Simulation summary

HSE12 gives the (11-20) rhombohedral BrSbSr₂ surface [R-3m] (11.9 Å film) a theoretical direct gap Eg,dir of 1.449 eV.
HSE gives the (11-20) surface of PbSnPo2 [R-3m] (9.2 Å film) (remark: doubtful: it includes the strain energy of another functional's geometry) a surface formation energy of 0.2 J m⁻².
r²SCAN predicts that the (11-20) trigonal Co₃NiRu₂ surface [P3m1] (7.8 Å film) has a density of states within about 0.2 eV of the Fermi energy of 0.951 states/eV per atom, a spin polarisation near the Fermi level of -38.51 % and a largest on-site spin moment of 2.069 μB.
r²SCAN predicts that cubic Al₃LaMn [Pm-3m] has a polycrystalline Poisson's ratio ν (Hill average) of 0.225, a polycrystalline longitudinal sound velocity of 6.074 km s⁻¹, a polycrystalline shear wave velocity of 3.618 km s⁻¹ and a Debye temperature ΘD from the average sound velocity of 442.7 K.
DFT-LDA gives a neutral N vacancy (V_N) (site 4 of 8) in monoclinic N₈Si₅Sn [Pm] (28-atom cell) (remark: doubtful: the moment doesn't fit the electron count, so bands are partly filled on this k-mesh) a cell spin magnetic moment of 0.716 μB and a largest on-site spin moment of 0.137 μB.
DFT-LDA gives a (001)-oriented film of Ca₃In₂Mg₂ (about 10 Å thick (on the ordered crystal's own axes)) a density of states within about 0.2 eV of the Fermi energy of 0.614 states/eV per atom.
optPBE-vdW gives TaSn2 [Fddd] a theoretical bandgap of 0.0 eV.
GGA-PBEsol gives Au on the Ti site (Au_Ti) (site 1 of 2) in rhombohedral La₄O₁₂Ti₃ [R-3] (1 in 6) a substitution energy E_sub of 10.7 eV.
DFT-LDA gives the (110) surface of YScAg4 [P4/mmm] (10.1 Å film) a density of states within about 0.2 eV of the Fermi energy of 0.621 states/eV per atom.
GGA-PBEsol gives a neutral Au vacancy (V_Au) (5-fold site) in tetragonal AgAu₃Ga₄Y₂ [P-4m2] (30-atom cell) a density of states within about 0.4 eV of the Fermi energy of 0.510 states/eV per atom.
GGA-PBEsol predicts that a (100)-oriented film of Pd₃W (about 9 Å thick ({0001} on the underlying hexagonal axes), with Au for the outermost Pd) has an average distance from each atom to its closest neighbor of 2.653 angstrom, an out-of-plane distance between the outermost atoms of 7.156 angstrom and a substituent–host nearest-neighbor distance in the film of 2.706 angstrom.
DFT-LDA gives the (11-20) hexagonal B₂Ta surface (6.2 Å film) a work function Φ of 5.1 eV. Measurements on B2Ta (P6/mmm) find a work function of 4.09 eV (298 K).
GGA-PBEsol predicts that the (010) surface of ZrTaC2 [Pmmn] (9.1 Å film) has a work function Φ of 3.6 eV.
r²SCAN+SOC predicts that the (001) tetragonal CuPdSn surface [I4/mmm] (13.5 Å film) has a work function Φ of 4.6 eV.
mBEEF gives a free-standing 2D crystal of rhombohedral As₂CV₂ [R-3m] (2 layers) a work function Φ of 5.3 eV.
r²SCAN gives a neutral Ir antisite on the Fe site (Ir_Fe) in rhombohedral Fe₃IrSc₂ [R-3m] (24-atom cell) a density of states within about 0.4 eV of the Fermi energy of 0.535 states/eV per atom, a spin polarisation near the Fermi level of -15.86 %, a cell spin magnetic moment of 25.24 μB and a largest on-site spin moment of 2.809 μB.
vdW-DF3-opt1 predicts that Cd on the Zn site (Cd_Zn) in tetragonal InPt₂SrZn [I-4m2] (1 in 5) (remark: doubtful: it includes the strain energy of another functional's geometry) has a substitution energy E_sub of 0.2 eV.
r²SCAN gives triclinic Ge₂Li₄O₃S₃ [P1] a formation energy from the elements of -1.4 eV/atom.
r²SCAN gives orthorhombic SeTe [P2₁2₁2₁] a theoretical bandgap of 0.0 eV. When Se0.5Te0.5 (alloy, P3121) is measured, the optical gap is 0.75 eV (approximate, nominal composition, optical absorption).
AM05 predicts that rhombohedral CHf₂S [R3m] has a density of states within about 0.4 eV of the Fermi energy of 0.145 states/eV per atom.
HSE predicts that orthorhombic BeCd₃Se₂Te₂ [Cmm2] has a compression modulus of 50 GPa.
SG4 predicts that neutral N in an interstitial position (Nᵢ) in tI32-BaGe₃ (32-atom cell) (remark: doubtful) has a density of states within about 0.4 eV of the Fermi energy of 0.364 states/eV per atom.
HSE predicts that tetragonal BaF₁₀La₂Sr [I4/mmm] (remark: doubtful: the cell and its end members may not have kept one structure) has an enthalpy of mixing ΔH_mix from the P4/mmm end members BaLaF₅ and SrLaF₅ of 3.209 meV/atom.
BEEF-vdW predicts that Ti3ZnO [Cmcm] has a density of states within about 0.4 eV of the Fermi energy of 0.749 states/eV per atom.
HSE predicts that TaNb15 [Cmmm] has a density of states within about 0.4 eV of the Fermi energy of 1.210 states/eV per atom.
rev-vdW-DF2 predicts that Zn on the In site (Zn_In) (site 2 of 4) in tetragonal As₂In₇P₅ [I-4m2] (1 in 14) has a substitution energy E_sub of 0.5 eV.
GGA-PBEsol gives tetragonal CoNi₆Zr [P4/mmm] a density of states within about 0.4 eV of the Fermi energy of 1.108 states/eV per atom, a spin polarisation near the Fermi level of -56.18 %, a largest on-site spin moment of 1.864 μB, an E_MCA (positive: easy axis, negative: easy plane) of -0.053 meV/atom, a magnetocrystalline anisotropy energy per unit volume (positive values favor an easy axis) of -0.742 MJ/m³ and a μ_orb of the most magnetic element of 0.129 μB.
HSE gives the (010) surface of Ag2GeSbS4 [Pmn21] (12.0 Å film) (remark: doubtful) a work function Φ of 4.7 eV.
HISS gives the (110) cubic CuLaMgZn surface [F-43m] (7.3 Å film) a theoretical bandgap of 0.0 eV.
r²SCAN gives Ta4Ru5Zn [P4/mmm] a formation energy from the elements of -0.4 eV/atom.
r²SCAN gives monoclinic HfN₂Zr [C2/m] a minimum interatomic distance of 2.250 angstrom.
GGA-PBEsol gives orthorhombic Br₃IPdRb₂ [Amm2] a Debye temperature ΘD from the average sound velocity of 122.4 K.